Computed values

crystal  space group  functional  result
LiPbP₃O₉  P1̄  r²SCAN  average net Bader charge per Li atom 0.92 e; average net Bader charge per Pb atom 1.59 e; average net Bader charge per P atom 3.87 e; average net Bader charge per O atom -1.57 e
Ir₅InGa₄  P4/mmm  r²SCAN  average net Bader charge per Ir atom -0.89 e; average net Bader charge per In atom 0.84 e; average net Bader charge per Ga atom 0.90 e
LiCmO₂  P2₁/c  r²SCAN  average net Bader charge per Li atom 0.88 e; average QTAIM charge on Cm 2.02 e; average net Bader charge per O atom -1.45 e
Zr₂Co₂Ga  Immm  r²SCAN  average net Bader charge per Zr atom 1.41 e; average net Bader charge per Co atom -1.13 e; average net Bader charge per Ga atom -0.56 e
In₂Sn₃S₇  P2₁/m  r²SCAN  average net Bader charge per In atom 1.43 e; average net Bader charge per Sn atom 1.30 e; average net Bader charge per S atom -0.97 e
NaCu₆Se₄  R3̄m  r²SCAN  average net Bader charge per Na atom 0.86 e; average net Bader charge per Cu atom 0.41 e; average net Bader charge per Se atom -0.83 e
Ti₂Ir₅GaB₂  P4/mbm  r²SCAN  average net Bader charge per Ti atom 1.62 e; average net Bader charge per Ir atom -0.83 e; average net Bader charge per Ga atom 0.71 e; average net Bader charge per B atom 0.10 e
Co₂NiRh₅  I4/mmm  r²SCAN  average net Bader charge per Co atom 0.47 e; average net Bader charge per Ni atom 0.15 e; average net Bader charge per Rh atom -0.22 e
K₂AlP₂S₇  C2/m  r2SCAN+rVV10  average net Bader charge per K atom 0.85 e; average net Bader charge per Al atom 2.36 e; average net Bader charge per P atom 1.52 e; average net Bader charge per S atom -1.01 e
Tl2ZrBr5F  I4mm  r2SCAN+rVV10  average net Bader charge per Tl atom 0.77 e; average net Bader charge per Zr atom 2.40 e; average net Bader charge per Br atom -0.64 e; average net Bader charge per F atom -0.72 e
Ca2PdPt3Sb4  P-4m2  r²SCAN  average net Bader charge per Ca atom 1.48 e; average net Bader charge per Pd atom -0.56 e; average net Bader charge per Pt atom -1.16 e; average net Bader charge per Sb atom 0.27 e
RhIr₃  Pm3̄m  r²SCAN  average net Bader charge per Rh atom 0.16 e; average net Bader charge per Ir atom -0.05 e
Nb₂RuB₂  P4/mbm  r²SCAN  average net Bader charge per Nb atom 1.38 e; average net Bader charge per Ru atom -0.65 e; average net Bader charge per B atom -1.05 e
Ba2Mn2O5  Pbam  r2SCAN+U  average net Bader charge per Ba atom 1.54 e; average net Bader charge per Mn atom 1.72 e; average net Bader charge per O atom -1.31 e
CsRbCaBr₄  I4mm  r2SCAN+rVV10  average net Bader charge per Cs atom 0.86 e; average net Bader charge per Rb atom 0.88 e; average net Bader charge per Ca atom 1.54 e; average net Bader charge per Br atom -0.82 e
Zr32C31  Pm-3m  r²SCAN  average net Bader charge per Zr atom 1.96 e; average net Bader charge per C atom -2.02 e
Hf₂Mn₃Ni  R3̄m  r²SCAN  average net Bader charge per Hf atom 1.13 e; average net Bader charge per Mn atom -0.38 e; average net Bader charge per Ni atom -1.12 e
C₁₃H₉BrO  P1̄  r2SCAN+rVV10  average net Bader charge per C atom 0.04 e; average net Bader charge per H atom 0.08 e; average net Bader charge per O atom -1.18 e; average net Bader charge per Br atom -0.09 e
Sr₂VO₄Cl  Pbcm  r²SCAN  average net Bader charge per Sr atom 1.66 e; average net Bader charge per V atom 2.23 e; average net Bader charge per O atom -1.18 e; average net Bader charge per Cl atom -0.82 e
La₅Se₇  C2/m  r2SCAN+rVV10  average net Bader charge per La atom 1.80 e; average net Bader charge per Se atom -1.28 e
Pd2SnO6  C2/m  r2SCAN+rVV10  average net Bader charge per Pd atom 1.49 e; average net Bader charge per Sn atom 2.50 e; average net Bader charge per O atom -0.91 e
KNiGa₂(PO₄)₃·2H₂O  C2/c  r2SCAN+U  average net Bader charge per K atom 0.91 e; average net Bader charge per Ni atom 1.42 e; average net Bader charge per Ga atom 2.09 e; average net Bader charge per H atom 0.63 e; average net Bader charge per P atom 3.88 e; average net Bader charge per O atom -1.48 e
Ba₈RuAg₂  C2/m  r2SCAN+rVV10  average net Bader charge per Ba atom 0.57 e; average net Bader charge per Ru atom -1.92 e; average net Bader charge per Ag atom -1.32 e
Rb2ScNpTe4  P2/m  r2SCAN+rVV10  average net Bader charge per Rb atom 0.77 e; average net Bader charge per Sc atom 1.73 e; average net Bader charge per Np atom 1.67 e; average net Bader charge per Te atom -1.24 e